Calculated properties

PBEsol predicts that Ni2 P2 Zr1 (P3̄m1) has an elastic constant C44 of 78.21 GPa, a Hill-averaged Poisson ratio of 0.312, an isotropic aggregate VP of 6.565 km s⁻¹, a polycrystalline shear wave velocity of 3.433 km s⁻¹ and an elastic-constant Debye temperature TD of 473.9 K.
TPSSh predicts that Au1 Ga1 Ti1 (F4̄3m) (-3.6% (001) biaxial strain) has a calculated energy gap of 0.9 eV.